Relaxed structures from a DFT study of Ta on Si's site at the Lomer edge dislocation in Si (Fd-3m)

They can include metastable forms and reference structures, such as a clean host or a free molecule. Learned potentials proposed many of the starting structures, and made any amorphous part.

The defect in the dipole's cell (Si559Ta, net moment 1 μB), relaxed in r2SCAN:
560
Lattice="19.118 -19.3038 -1.9265 19.1181 19.3038 1.9234 0 0 15.3992" pbc="T T T"
Si 19.191 -17.248 -0.002
Si 21.209 -15.867 -0.002
Si 17.381 -15.841 -0.002
Si 15.89 -11.676 -0.001
Si 19.624 -11.738 -0.002
Si 23.465 -11.734 -0.002
Si 12.125 -11.551 -0.002
Si 25.447 -10.373 -0.002
Si 14.05 -10.284 -0.002
Si 17.781 -10.314 -0.001
Si 21.548 -10.345 -0.002
Si 8.276 -6.473 -0.001
Si 12.124 -6.464 -0.001
Si 15.849 -6.278 -0.001
Si 19.543 -6.18 -0.002
Si 23.405 -6.172 -0.002
Si 27.366 -6.053 -0.002
Si 31.279 -6.037 -0.002
Si 10.199 -5.237 -0.001
Si 6.495 -5.022 -0.001
Si 13.909 -5.011 -0.001
Si 17.606 -4.777 -0.001
Si 21.412 -4.799 -0.002
Si 25.312 -4.765 -0.002
Si 33.339 -4.739 -0.002
Si 29.32 -4.578 -0.002
Si 9.026 -1.233 -0.001
Si 11.416 -1.234 0
Si 22.797 -0.907 0
Si 5.414 -0.765 0
Si 1.54 -0.708 0
Si 15.073 -0.715 -0.001
Si 35.902 -0.665 -0.003
Si 26.699 -0.579 -0.003
Si 31.962 -0.546 -0.003
Si 19.267 -0.348 -0.002
Si 18.846 -18.592 1.924
Si 17.572 -14.484 1.923
Si 21.389 -14.496 1.923
Si 19.525 -13.106 1.923
Si 23.391 -13.136 1.923
Si 15.819 -12.99 1.923
Si 10.194 -9.011 1.923
Si 14.058 -8.995 1.922
Si 17.785 -8.975 1.922
Si 21.551 -8.953 1.923
Si 25.451 -8.94 1.924
Si 29.315 -8.933 1.924
Si 8.26 -7.75 1.923
Si 12.127 -7.743 1.922
Si 15.903 -7.602 1.918
Si 19.631 -7.554 1.921
Si 23.474 -7.574 1.923
Si 27.382 -7.494 1.926
Si 10.208 -3.99 1.924
Si 6.595 -3.718 1.923
Si 13.836 -3.7 1.918
Si 17.473 -3.363 1.885
Si 21.24 -3.437 1.933
Si 25.22 -3.399 1.949
Si 33.467 -3.342 1.923
Si 29.327 -3.118 1.923
Si 8.52 -2.473 1.919
Si 11.9 -2.474 1.924
Si 4.992 -2.099 1.925
Si 15.439 -2.074 1.912
Si 35.571 -2.019 1.922
Si 19.305 -1.933 1.852
Si 27.081 -1.916 1.932
Si 31.572 -1.896 1.923
Si 7.934 1.896 1.924
Si 12.441 1.897 1.922
Si 3.933 2.022 1.925
Si 16.419 2.036 1.915
Si 24.069 2.034 1.899
Si 34.51 2.102 1.922
Si 27.597 2.462 1.919
Si 30.985 2.48 1.922
Si 10.187 3.108 1.923
Si 6.038 3.342 1.924
Si 14.322 3.352 1.925
Si 22.041 3.379 1.872
Si 25.657 3.691 1.905
Si 32.91 3.725 1.922
Si 29.285 3.987 1.921
Si 8.254 7.48 1.924
Si 12.125 7.484 1.925
Si 16.022 7.584 1.927
Si 19.87 7.564 1.924
Si 23.599 7.612 1.922
Si 27.372 7.741 1.922
Si 10.191 8.924 1.925
Si 14.046 8.943 1.925
Si 17.947 8.96 1.925
Si 21.717 8.982 1.922
Si 25.446 9.001 1.923
Si 29.306 9.01 1.922
Si 23.684 12.995 1.923
Si 16.113 13.138 1.924
Si 19.978 13.11 1.924
Si 18.114 14.499 1.924
Si 21.93 14.488 1.923
Si 23.143 -2.111 1.967
Si 20.088 2.046 1.978
Si 18.194 3.516 1.972
Si 19.194 -17.248 3.848
Si 21.211 -15.866 3.848
Si 17.385 -15.84 3.848
Si 15.89 -11.675 3.848
Si 19.623 -11.737 3.847
Si 23.464 -11.734 3.848
Si 12.124 -11.551 3.846
Si 25.447 -10.373 3.849
Si 14.049 -10.283 3.846
Si 17.78 -10.313 3.847
Si 21.548 -10.345 3.847
Si 12.124 -6.464 3.846
Si 15.855 -6.269 3.83
Si 19.533 -6.187 3.847
Si 31.277 -6.033 3.848
Si 10.196 -5.24 3.848
Si 6.496 -5.022 3.847
Si 13.909 -5.009 3.841
Si 17.613 -4.76 3.815
Si 33.339 -4.739 3.848
Si 9.009 -1.242 3.848
Si 11.391 -1.243 3.849
Si 5.411 -0.765 3.85
Si 14.988 -0.757 3.844
Si 1.539 -0.708 3.85
Si 18.86 -0.698 3.836
Si 22.728 -0.69 3.836
Si 35.901 -0.665 3.847
Si 26.668 -0.554 3.847
Si 31.958 -0.543 3.847
Si 7.546 0.544 3.849
Si 12.847 0.548 3.846
Si 3.603 0.668 3.85
Si 16.789 0.684 3.84
Si 34.092 0.768 3.847
Si 28.114 1.242 3.849
Si 30.497 1.245 3.847
Si 10.187 4.57 3.849
Si 6.164 4.74 3.849
Si 21.882 4.761 3.825
Si 25.584 4.998 3.835
Si 33.008 5.026 3.847
Si 29.302 5.237 3.845
Si 8.227 6.033 3.849
Si 19.957 6.193 3.847
Si 23.644 6.266 3.825
Si 27.37 6.456 3.84
Si 31.224 6.475 3.845
Si 21.723 10.32 3.847
Si 25.453 10.289 3.846
Si 17.953 10.35 3.85
Si 16.036 11.737 3.85
Si 19.878 11.742 3.848
Si 23.613 11.68 3.847
Si 22.122 15.844 3.849
Si 18.294 15.869 3.849
Si 20.312 17.251 3.848
Si 8.274 -6.478 3.85
Si 23.405 -6.176 3.851
Si 27.369 -6.058 3.859
Si 21.404 -4.814 3.85
Si 25.316 -4.776 3.869
Si 29.318 -4.576 3.85
Si 20.668 0.727 3.872
Si 24.524 0.747 3.851
Si 14.204 4.747 3.852
Si 18.06 4.859 3.887
Si 12.145 6.037 3.851
Si 16.072 6.202 3.866
Si 14.053 10.375 3.851
Si 12.129 11.822 3.85
Si 18.847 -18.592 5.773
Si 17.574 -14.483 5.773
Si 21.389 -14.496 5.773
Si 19.526 -13.105 5.773
Si 23.391 -13.137 5.772
Si 15.821 -12.988 5.773
Si 10.191 -9.017 5.772
Si 14.059 -8.99 5.767
Si 17.78 -8.977 5.772
Si 21.547 -8.955 5.772
Si 25.449 -8.941 5.775
Si 29.315 -8.934 5.776
Si 8.251 -7.762 5.772
Si 12.124 -7.744 5.77
Si 15.905 -7.594 5.76
Si 19.624 -7.557 5.771
Si 23.47 -7.576 5.775
Si 27.383 -7.498 5.78
Si 10.195 -3.993 5.773
Si 6.586 -3.722 5.773
Si 13.811 -3.716 5.772
Si 17.397 -3.447 5.766
Si 21.215 -3.439 5.771
Si 25.168 -3.352 5.773
Si 33.463 -3.34 5.772
Si 29.314 -3.112 5.773
Si 8.508 -2.477 5.772
Si 11.885 -2.478 5.774
Si 4.987 -2.099 5.774
Si 15.406 -2.09 5.77
Si 19.205 -2.041 5.768
Si 23.058 -2.028 5.772
Si 35.568 -2.019 5.772
Si 27.059 -1.9 5.774
Si 31.566 -1.893 5.773
Si 7.937 1.894 5.774
Si 12.448 1.894 5.773
Si 3.935 2.021 5.774
Si 16.446 2.024 5.772
Si 20.298 2.056 5.793
Si 24.099 2.089 5.771
Si 34.516 2.102 5.772
Si 27.619 2.479 5.773
Si 30.996 2.479 5.772
Si 10.191 3.109 5.774
Si 6.041 3.341 5.774
Si 14.339 3.345 5.774
Si 18.278 3.447 5.779
Si 22.11 3.449 5.778
Si 25.692 3.715 5.772
Si 32.918 3.725 5.772
Si 29.308 3.995 5.773
Si 8.254 7.48 5.775
Si 12.125 7.484 5.776
Si 16.018 7.593 5.786
Si 19.877 7.563 5.773
Si 23.593 7.596 5.756
Si 27.37 7.735 5.766
Si 10.191 8.923 5.776
Si 14.043 8.949 5.781
Si 17.95 8.958 5.773
Si 21.721 8.982 5.771
Si 25.44 8.99 5.762
Si 29.303 9.006 5.768
Si 23.685 12.993 5.772
Si 16.113 13.139 5.774
Si 19.978 13.109 5.774
Si 18.114 14.498 5.774
Si 21.931 14.487 5.773
Si 19.194 -17.248 7.698
Si 21.211 -15.867 7.698
Si 17.385 -15.84 7.698
Si 15.888 -11.674 7.699
Si 19.621 -11.737 7.698
Si 23.463 -11.735 7.697
Si 12.13 -11.543 7.7
Si 25.447 -10.376 7.697
Si 14.056 -10.272 7.699
Si 17.777 -10.312 7.698
Si 21.546 -10.345 7.697
Si 8.27 -6.48 7.696
Si 12.116 -6.47 7.697
Si 15.833 -6.298 7.698
Si 19.529 -6.192 7.698
Si 23.396 -6.17 7.697
Si 27.353 -6.042 7.697
Si 31.273 -6.031 7.698
Si 10.191 -5.242 7.697
Si 6.492 -5.024 7.699
Si 13.9 -5.018 7.698
Si 17.585 -4.801 7.698
Si 21.394 -4.806 7.698
Si 25.291 -4.747 7.697
Si 33.336 -4.738 7.697
Si 29.311 -4.572 7.698
Si 9.004 -1.245 7.698
Si 11.386 -1.245 7.699
Si 5.41 -0.766 7.699
Si 14.979 -0.762 7.698
Si 1.538 -0.709 7.699
Si 18.849 -0.708 7.698
Si 22.721 -0.675 7.698
Si 35.901 -0.665 7.697
Si 26.664 -0.548 7.698
Si 31.959 -0.542 7.697
Si 7.545 0.543 7.699
Si 12.843 0.545 7.699
Si 3.602 0.667 7.699
Si 16.785 0.673 7.698
Si 20.656 0.706 7.699
Si 24.528 0.757 7.698
Si 34.093 0.769 7.697
Si 28.118 1.244 7.697
Si 30.5 1.246 7.698
Si 10.191 4.569 7.699
Si 6.166 4.739 7.699
Si 14.213 4.742 7.699
Si 18.101 4.817 7.699
Si 21.921 4.822 7.698
Si 25.601 5.019 7.697
Si 33.012 5.027 7.697
Si 29.312 5.243 7.698
Si 8.229 6.032 7.699
Si 12.152 6.034 7.699
Si 16.098 6.178 7.699
Si 19.969 6.198 7.698
Si 23.675 6.308 7.697
Si 27.385 6.468 7.698
Si 31.233 6.482 7.698
Si 17.956 10.349 7.699
Si 21.725 10.317 7.697
Si 25.444 10.27 7.697
Si 14.048 10.385 7.699
Si 16.037 11.737 7.699
Si 19.88 11.741 7.698
Si 23.615 11.678 7.697
Si 12.125 11.828 7.7
Si 22.118 15.844 7.698
Si 18.291 15.87 7.698
Si 20.309 17.251 7.698
Si 18.846 -18.592 9.623
Si 17.571 -14.483 9.623
Si 21.388 -14.496 9.622
Si 19.524 -13.105 9.623
Si 23.39 -13.137 9.622
Si 15.819 -12.988 9.624
Si 10.195 -9.01 9.626
Si 14.061 -8.989 9.631
Si 17.781 -8.977 9.625
Si 21.548 -8.954 9.622
Si 25.45 -8.941 9.62
Si 29.316 -8.935 9.617
Si 8.26 -7.75 9.625
Si 12.128 -7.74 9.627
Si 15.907 -7.593 9.638
Si 19.625 -7.557 9.625
Si 23.471 -7.576 9.62
Si 27.383 -7.498 9.614
Si 10.194 -3.995 9.623
Si 6.586 -3.722 9.624
Si 13.811 -3.717 9.624
Si 17.396 -3.447 9.63
Si 21.215 -3.439 9.624
Si 25.169 -3.352 9.621
Si 33.463 -3.34 9.622
Si 29.314 -3.112 9.622
Si 8.508 -2.477 9.625
Si 11.884 -2.48 9.624
Si 4.987 -2.1 9.624
Si 15.405 -2.09 9.626
Si 19.205 -2.041 9.629
Si 23.058 -2.028 9.624
Si 35.568 -2.019 9.621
Si 27.059 -1.9 9.62
Si 31.567 -1.894 9.622
Si 7.937 1.894 9.624
Si 12.448 1.894 9.624
Si 3.935 2.021 9.624
Si 16.446 2.024 9.625
Si 20.298 2.057 9.605
Si 24.098 2.09 9.625
Si 34.516 2.102 9.621
Si 27.619 2.479 9.621
Si 30.996 2.479 9.623
Si 10.192 3.108 9.624
Si 6.041 3.341 9.624
Si 14.339 3.345 9.623
Si 18.278 3.447 9.619
Si 22.11 3.45 9.618
Si 25.692 3.715 9.623
Si 32.918 3.725 9.622
Si 29.308 3.995 9.623
Si 8.255 7.478 9.624
Si 12.128 7.481 9.622
Si 16.018 7.593 9.612
Si 19.878 7.564 9.624
Si 23.595 7.598 9.638
Si 27.372 7.737 9.628
Si 10.194 8.918 9.623
Si 14.043 8.949 9.617
Si 17.951 8.959 9.624
Si 21.722 8.983 9.624
Si 25.442 8.992 9.632
Si 29.306 9.01 9.625
Si 23.682 12.992 9.622
Si 16.111 13.139 9.623
Si 19.977 13.109 9.623
Si 18.112 14.499 9.623
Si 21.929 14.487 9.623
Si 19.191 -17.248 11.548
Si 21.209 -15.867 11.547
Si 17.38 -15.84 11.547
Si 15.89 -11.675 11.549
Si 19.623 -11.737 11.548
Si 23.464 -11.734 11.547
Si 12.125 -11.55 11.55
Si 25.447 -10.373 11.546
Si 21.548 -10.345 11.547
Si 19.534 -6.187 11.549
Si 23.405 -6.176 11.543
Si 27.369 -6.058 11.536
Si 31.278 -6.036 11.545
Si 21.405 -4.814 11.545
Si 25.316 -4.776 11.526
Si 33.339 -4.739 11.546
Si 29.319 -4.578 11.543
Si 9.009 -1.243 11.549
Si 11.392 -1.244 11.549
Si 5.411 -0.765 11.549
Si 1.539 -0.709 11.549
Si 35.901 -0.665 11.546
Si 26.668 -0.554 11.548
Si 31.958 -0.543 11.547
Si 7.546 0.543 11.549
Si 3.603 0.667 11.549
Si 20.669 0.726 11.525
Si 24.524 0.747 11.545
Si 34.092 0.768 11.546
Si 28.115 1.242 11.545
Si 30.497 1.244 11.548
Si 10.188 4.569 11.549
Si 6.164 4.739 11.549
Si 14.205 4.745 11.546
Si 18.061 4.859 11.511
Si 33.009 5.028 11.547
Si 29.304 5.24 11.549
Si 8.227 6.031 11.549
Si 12.147 6.035 11.547
Si 16.073 6.202 11.532
Si 19.958 6.193 11.549
Si 31.226 6.479 11.547
Si 21.723 10.32 11.549
Si 25.454 10.289 11.549
Si 14.053 10.375 11.547
Si 17.953 10.35 11.548
Si 16.036 11.737 11.548
Si 19.878 11.742 11.548
Si 23.613 11.681 11.549
Si 12.129 11.822 11.547
Si 22.118 15.843 11.548
Si 18.292 15.869 11.548
Si 20.309 17.251 11.548
Si 14.05 -10.283 11.551
Si 17.78 -10.313 11.55
Si 8.277 -6.473 11.551
Si 12.126 -6.462 11.552
Si 15.856 -6.267 11.567
Si 10.199 -5.236 11.551
Si 6.496 -5.021 11.551
Si 13.91 -5.008 11.557
Si 17.614 -4.759 11.582
Si 14.988 -0.757 11.553
Si 18.861 -0.698 11.561
Si 22.728 -0.69 11.56
Si 12.847 0.548 11.551
Si 16.789 0.684 11.557
Si 21.883 4.764 11.57
Si 25.586 4.999 11.559
Si 23.646 6.268 11.569
Si 27.372 6.457 11.554
Si 25.219 -3.399 13.446
Si 23.142 -2.11 13.43
Si 20.091 2.047 13.42
Si 18.195 3.514 13.425
Si 18.847 -18.593 13.473
Si 17.572 -14.484 13.473
Si 21.388 -14.496 13.472
Si 19.525 -13.106 13.473
Si 23.39 -13.136 13.472
Si 15.82 -12.99 13.473
Si 10.194 -9.011 13.474
Si 14.058 -8.995 13.475
Si 17.785 -8.975 13.475
Si 21.551 -8.953 13.472
Si 25.451 -8.94 13.471
Si 29.315 -8.933 13.471
Si 8.259 -7.751 13.475
Si 12.127 -7.742 13.475
Si 15.903 -7.602 13.478
Si 19.631 -7.554 13.475
Si 23.474 -7.574 13.471
Si 27.382 -7.495 13.469
Si 10.21 -3.987 13.475
Si 6.595 -3.717 13.476
Si 13.837 -3.7 13.48
Si 17.473 -3.362 13.512
Si 21.24 -3.437 13.463
Si 33.467 -3.342 13.472
Si 29.328 -3.119 13.47
Si 8.52 -2.472 13.478
Si 11.902 -2.473 13.475
Si 4.992 -2.099 13.474
Si 15.44 -2.074 13.485
Si 35.571 -2.019 13.471
Si 19.305 -1.933 13.544
Si 27.081 -1.917 13.462
Si 31.573 -1.896 13.471
Si 7.934 1.895 13.474
Si 12.441 1.896 13.476
Si 3.933 2.022 13.474
Si 16.419 2.035 13.482
Si 24.069 2.036 13.495
Si 34.509 2.103 13.471
Si 27.598 2.463 13.474
Si 30.985 2.481 13.473
Si 10.187 3.107 13.475
Si 6.038 3.342 13.474
Si 14.322 3.351 13.473
Si 22.04 3.38 13.521
Si 25.657 3.691 13.488
Si 32.91 3.725 13.472
Si 29.286 3.988 13.472
Si 8.254 7.48 13.473
Si 12.125 7.483 13.472
Si 16.022 7.583 13.471
Si 19.87 7.564 13.472
Si 23.6 7.613 13.473
Si 27.373 7.742 13.473
Si 10.191 8.923 13.471
Si 14.046 8.943 13.472
Si 17.947 8.96 13.472
Si 21.717 8.983 13.473
Si 25.447 9.001 13.472
Si 29.306 9.01 13.473
Si 23.685 12.995 13.474
Si 16.112 13.138 13.473
Si 19.977 13.11 13.473
Si 18.114 14.499 13.473
Si 21.93 14.488 13.473
Si 7.549 0.543 15.399
Si 12.885 0.555 15.399
Si 3.604 0.667 15.399
Si 16.918 0.712 15.398
Si 24.519 0.662 15.396
Si 34.093 0.767 15.396
Ta 21.335 1.23 15.401
Si 28.121 1.234 15.396
Si 30.503 1.242 15.397
Si 10.187 4.57 15.398
Si 6.164 4.74 15.398
Si 14.202 4.747 15.398
Si 18.078 4.826 15.398
Si 21.899 4.814 15.397
Si 25.592 5.014 15.397
Si 33.009 5.026 15.397
Si 29.303 5.236 15.397
Si 8.227 6.033 15.398
Si 12.145 6.039 15.398
Si 16.086 6.186 15.398
Si 19.951 6.198 15.398
Si 23.665 6.3 15.397
Si 27.379 6.465 15.397
Si 31.225 6.474 15.396
Si 17.953 10.349 15.398
Si 21.721 10.32 15.397
Si 25.451 10.287 15.398
Si 14.053 10.375 15.398
Si 16.036 11.736 15.398
Si 19.877 11.742 15.398
Si 23.612 11.681 15.398
Si 12.129 11.822 15.398
Si 22.121 15.844 15.398
Si 18.294 15.869 15.398
Si 20.311 17.251 15.398
